Calculated properties

r²SCAN+rVV10 run on ruthenium cluster containing 3 atoms, supported on copper(100), lowest flat-lying form finished: closest Ru···Ru contact within the cluster = 2.35 angstrom, d_min(Cu_surf) = 2.49 angstrom, Q_Bader of the cluster = -0.13 e, net Hirshfeld spin moment of the cluster = 5.4 Bohr magnetons, E_adh (vs. isolated cluster at its as-adsorbed geometry, positive if bound) = 8.44 eV
r²SCAN+rVV10 run on Ru_3 adsorbed on Si(100)-(2×1) with every dimer terminated as NH2–Si–Si–H and all NH2 ends on the same side of the row, lowest form found, including any reaction with the surface (remark: may include a change of the surface itself; an atom lies within the surface; it reacts with the surface, and a lower structure may well be missing) finished: closest Ru···Ru contact within the cluster = 2.76 angstrom, d_min(N_surf) = 2.24 angstrom, Q_Bader of the cluster = -2.87 e, net Hirshfeld spin moment of the cluster = 0.0 Bohr magnetons, E_adh (vs. isolated cluster at its as-adsorbed geometry, positive if bound) = 13.11 eV
r²SCAN+rVV10 run on Ru_4 cluster on the clean α-Al2O3(0001) surface, lowest flat-lying form (remark: the flat form isn't level) finished: closest Ru···Ru contact within the cluster = 2.29 angstrom, d_min(O_surf) = 2.23 angstrom, Q_Bader of the cluster = -0.11 e, net Hirshfeld spin moment of the cluster = 7.8 Bohr magnetons, E_adh (vs. isolated cluster at its as-adsorbed geometry, positive if bound) = 5.87 eV
PBEsol run on a 5-atom Ru cluster on θ-TaN(0001), with a full layer of NH in the places of the next N, lowest flat-lying form (remark: an idealized termination) finished: closest Ru···Ru contact within the cluster = 2.21 angstrom, d_min(N_surf) = 2.03 angstrom, Q_Bader of the cluster = 1.23 e, net Hirshfeld spin moment of the cluster = 3.3 Bohr magnetons, E_adh (vs. isolated cluster at its as-adsorbed geometry, positive if bound) = 4.62 eV
r²SCAN+rVV10 run on a 5-atom Ru cluster on β-Si3N4(10-10) with 4.5 NH2 and 4.5 NH per nm², lowest flat-lying form (remark: may include a change of the surface itself; a lower flat form between the capping groups may have been missed; the flat form isn't level) finished: closest Ru···Ru contact within the cluster = 2.23 angstrom, d_min(N_surf) = 2.25 angstrom, Q_Bader of the cluster = -0.10 e, net Hirshfeld spin moment of the cluster = 2.0 Bohr magnetons, E_adh (vs. isolated cluster at its as-adsorbed geometry, positive if bound) = 3.60 eV
r²SCAN+rVV10 run on Ru_5 cluster on the clean GaN(10-10) surface, lowest flat-lying form finished: closest Ru···Ru contact within the cluster = 2.26 angstrom, d_min(N_surf) = 1.88 angstrom, Q_Bader of the cluster = 0.38 e, net Hirshfeld spin moment of the cluster = 2.2 Bohr magnetons, E_adh (vs. isolated cluster at its as-adsorbed geometry, positive if bound) = 9.23 eV
r²SCAN+rVV10 run on 2-atom ruthenium nucleus on clean WC(0001) (W-terminated), lowest flat-lying form finished: closest Ru···Ru contact within the cluster = 2.90 angstrom, d_min(W_surf) = 2.39 angstrom, Q_Bader of the cluster = -1.16 e, net Hirshfeld spin moment of the cluster = 0.0 Bohr magnetons, E_adh (vs. isolated cluster at its as-adsorbed geometry, positive if bound) = 10.68 eV
r²SCAN+rVV10 run on Ru_5 cluster on the clean α-MoO3(010) surface, lowest heaped or upright form (remark: an atom lies within the surface) finished: closest Ru···Ru contact within the cluster = 2.25 angstrom, d_min(O_surf) = 1.97 angstrom, Q_Bader of the cluster = 2.20 e, net Hirshfeld spin moment of the cluster = 3.5 Bohr magnetons, E_adh (vs. isolated cluster at its as-adsorbed geometry, positive if bound) = 8.07 eV